1. normal spinel magnesium aluminium oxide, Mn-on-Mg substitution, with the pure elements as reservoirs: rev-vdW-DF2 with HSE06 band edges (remark: not checked against measurements) formation energy with Fermi level in mid gap 2.94 eV, most stable charge with Fermi level in mid gap 0.00 e